Calculated properties

Within HSE06 on r²SCAN geometries, the P63mc phase of ZnO incorporating 1.2×10²¹ Ce atoms per cm³ in place of 2.78% of its Zn atoms (q = 0 dopants in a periodic supercell, undoped-host r2SCAN lattice parameters, site symmetry C_s, scalar-relativistic) (remark: not checked against measurements; another form is close in energy, and other methods may prefer it) is found to have a shift of the valence band edge on doping (aligned at the host's cores) of -0.020 eV, a spectral weight kept by the valence band edge of 90 %, a share of the valence band edge on Ce of 0.1 %, a shift of the conduction band edge on doping (aligned at the host's cores) of -0.027 eV, a spectral weight kept by the conduction band edge of 79 % and a share of the conduction band edge on Ce of 11 %. the protonolysis reaction AlF2I(g) + HI(g) → AlFI2(g) + HF(g) was studied in transition-state theory with Eckart tunneling on PW6B95-D3(BJ)//ωB97X-D3(BJ) (remark: the same calculation in ωB97M-V missed its lab check on rates), where its log10 of the rate constant in cm³ molecule⁻¹ s⁻¹ (100 °C, high-pressure limit) equals -14.3, its log10 of the rate constant in cm³ molecule⁻¹ s⁻¹ (200 °C, high-pressure limit) equals -13.5, its log10 of the rate constant in cm³ molecule⁻¹ s⁻¹ (300 °C, high-pressure limit) equals -13.3 and its log10 of the rate constant in cm³ molecule⁻¹ s⁻¹ (400 °C, high-pressure limit) equals -13.2. Within CCSD(T) with measured sublimation enthalpies, the reaction Ni(CH2CHCH2)Cp(g) + 8 HCOOH(g) → Ni(s) + 16 CO(g) + 13 H2(g) is found to have a reaction enthalpy at 298 K of 10.58 eV. Within HSE06 on r²SCAN geometries, a Zn atom (bonded to 4 O; 3.41 Å from the defect) at an O vacancy (charge 0; the missing O was bonded to 1 In and 2 Zn; nearest metals Zn at 1.4 Å, Zn at 1.7 Å, In at 1.9 Å, Zn at 3.4 Å and Zn at 3.5 Å) in amorphous indium zinc oxide with an atomic In:Zn ratio of 1:1 (remark: such values missed their lab check; a learned potential made the glass) is found to have a quadrupole coupling C_Q of ⁶⁷Zn of 24.9 MHz. Iron substituting for hafnium (FeHf) in tetragonal hafnium(IV) silicate (space group I41/amd) (most stable geometry for each charge state) was studied in DD-r²SCAN (remark: the supercell may bias an open shell's anisotropy; not checked against measurements), where its slope of the formation energy with tensile biaxial strain in the (001) plane (charge -1, Fermi level at the valence band top) equals 109 meV/% and its slope of the formation energy with tensile strain under uniaxial stress along [100] (charge -1, Fermi level at the valence band top) equals 52 meV/%. Within rev-vdW-DF2, an ordered monolayer of the sulfonic acid C10H5F17O3S (R-SO3H → RSO3* + ½ H2, R = 1H,1H,2H,2H-perfluorodecyl) on bare Ag(111) (remark: this kind of calculation missed its lab check) is found to have a packing density with the lowest energy per molecule (out of 2.32, 2.78 and 3.47) of 3.47 molecules/nm². Within r²SCAN ΔSCF on r²SCAN+rVV10 geometries, an O atom (in C2H7O3Ti; bonded to C and Ti) of the adsorbed product of the step O-Ti(OMe)3* + H2O → O-Ti(OH)(OMe)2* + MeOH (earlier: Ti(OMe)4 monomer binds at O-H and loses OMe as MeOH) on TiO2(001) (anatase, hydroxylated, terminal OH at 4.7 nm⁻²) (at a coverage of 0.78/nm²) (remark: its lab check passed, but had no case like this; the real surface's full reconstruction is left out; the product may have lower forms) is found to have a core-level O 1s binding energy (from the vacuum level of the adsorbate-free surface, calibrated to one measured line) of 536.80 eV, a core-level O 1s binding-energy shift (relative to the substrate's own line) of 1.15 eV, an initial-state part of the O 1s shift (relative to the substrate's own line) of -0.01 eV and a final-state (screening) part of the O 1s shift (relative to the substrate's own line) of 1.16 eV. Within r²SCAN+rVV10//rev-vdW-DF2, the reaction Mo((CH3)3CN)2(N(CH3)2)2* → Mo((CH3)3CN)2(CH3NCH2)(N(CH3)2)* + H* on Mo(110) precovered with 4.6 CO per nm² (slab cell with a surface area of 1.75 nm²) (remark: the same calculation in rev-vdW-DF2 missed its lab check on clean surfaces' barriers; any barrier to entering the layer is left out) is found to have an energy of the transition state relative to the gas-phase reactant of -4.60 eV. Within HSE06, Mn on Hf's site in HfZrO4 (space group Pc) (polar orthorhombic phase, Hf and Zr in alternate (001) planes, charge -2, spin 5/2, about C1 symmetry, nucleus: Zr with 7 O at 2.06 to 2.26 Å, 3.43 Å from the atom with the most spin) is found to have a net spin on the atom (in its Voronoi cell) of 0.002 electrons and a net d spin on the atom (in its PAW sphere) of 0.001 electrons. The aluminum-vacancy pair (AlLa–VO) in hexagonal lanthanum(III) oxide (charge +1, spin 1/2, on the O site with 6 La at a mean 2.73 Å, about Cs symmetry, nucleus: La with 6 O at 2.34 to 2.77 Å, 3.89 Å from the atom with the most spin, mean of 2 alike) was studied in HSE06, where its net spin on the atom (in its Voronoi cell) equals 0.151 electrons, its net s spin on the atom (in its PAW sphere) equals 0.004 electrons, its net p spin on the atom (in its PAW sphere) equals 0.010 electrons, its net d spin on the atom (in its PAW sphere) equals 0.023 electrons and its net f spin on the atom (in its PAW sphere) equals 0.006 electrons. Within CCSD(T)//PBE0-D3(BJ), the gas-phase reaction NiCl2(thf) → NiCl2 + THF (thf: tetrahydrofuran) (remark: the program warned about an electronic state) is found to have a bond dissociation enthalpy at 298 K of 107.8 kJ/mol. Within r²SCAN, an In atom (bonded to 5 O; 3.67 Å from the defect) at an O vacancy (charge 0; the missing O was bonded to 1 In and 2 Ga; nearest metals Ga at 1.4 Å, In at 1.7 Å, Ga at 2.6 Å, Ga at 3.5 Å and Ga at 3.5 Å) in amorphous In-Ga oxide (In:Ga = 1:5) (remark: not checked against measurements; a learned potential made the glass; includes a lasting rearrangement of the glass; with the core hole its sign may differ) is found to have an initial-state In 1s binding-energy shift (relative to its element's mean in the defect-free film) of -0.03 eV and an initial-state In 1s binding-energy shift (relative to the same atom without the defect) of -0.35 eV. Within HSE06, the oxygen-vacancy pair (ON–VB) in h-boron nitride (at the measured lattice, charge 0, spin 1, about C2v symmetry, nucleus: O with 2 B at 1.38 Å, part of the defect, 2.76 Å from the atom with the most spin) is found to have a principal ¹⁷O hyperfine value (smallest in size) of -15.1 MHz, a principal ¹⁷O hyperfine value (middle in size) of -15.3 MHz, a principal ¹⁷O hyperfine value (largest in size) of -25.2 MHz and a core-polarization part of the isotropic ¹⁷O hyperfine coupling of 2.41 MHz. Within HSE06, the nitrogen-vacancy pair (NO–VY) in cubic yttrium(III) oxide (charge 0, spin 1, on the Y site with 6 O at a mean 2.28 Å, about C1 symmetry, nucleus: N with 1 O at 1.26 Å and 2 Y at 2.70 to 2.75 Å, part of the defect and with the most spin) is found to have a principal ¹⁴N hyperfine value (smallest in size) of -14.7 MHz, a principal ¹⁴N hyperfine value (middle in size) of 39.1 MHz, a principal ¹⁴N hyperfine value (largest in size) of 41.8 MHz and a core-polarization part of the isotropic ¹⁴N hyperfine coupling of -35.2 MHz. Within ωB97M-V/SMD//B3LYP-D4, the HF-mediated oxidation of the Si-Si linkage of cluster SiHF2-SiH3 (silicon model) by peracetic acid in H2O (3 extra waters included explicitly, relative to the preassociated etchant at 1 M, multistep oxidation path) (remark: this method missed its lab check) is found to have a Gibbs energy of the reactant complex relative to the separated reactants (25 °C) of 18.6 kJ/mol, a Gibbs energy of the first transition state relative to the separated reactants (Si-O forms and 3 H transfers, 25 °C) of 35.5 kJ/mol, a Gibbs energy of the intermediate relative to the separated reactants (adduct, 25 °C) of 34.0 kJ/mol, a Gibbs energy of the second transition state relative to the separated reactants (Si-O forms, Si-Si breaks, O-O breaks and H transfer, 25 °C) of 55.5 kJ/mol and a Gibbs energy of the product complex relative to the separated reactants (25 °C) of -548.4 kJ/mol. Within B3LYP-D4/C-PCM, the second intermediate in the aqueous cleavage of the Si-O bond of Si(OSi(OH)3)F2-OSi(OH)3 (a cluster model of SiO2) by HF2⁻ (3 further explicit waters, etchant at 1 mol/L, associative path; at this point: adduct) is found to have a Si-O distance (bond to the leaving group) of 1.817 Å.